Computed values

r2SCAN run on HoMn₆Ge₆ (P6/mmm), (101̄0) surface plane finished: surface energy σ = 1.39 J/m2
r2SCAN+rVV10 run on BaZnSbP (P4/nmm), (112) surface plane finished: surface energy σ = 0.73 J/m2
r2SCAN run on CaZrO₂ (P6₃/mmc), (101̄1) surface plane finished: surface energy σ = 1.33 J/m2
r2SCAN run on Mo₄ReSi₃ (I4/mcm), (100) surface plane finished: surface energy σ = 2.44 J/m2
r2SCAN run on NaGaSnN2 (P63mc), (0001) surface (remark: may be polar) finished: surface energy σ = 1.49 J/m2
r2SCAN+rVV10 run on Ag₂CuAsSe₂S₂ (Pmn2₁), (010) surface plane finished: surface energy σ = 0.34 J/m2
r2SCAN run on TiSi₃C₄ (P3m1), (101̄2) surface plane (remark: may be polar) finished: surface energy σ = 2.70 J/m2
r2SCAN run on MnNiAs (P4/nmm), (001) surface plane finished: surface energy σ = 0.90 J/m2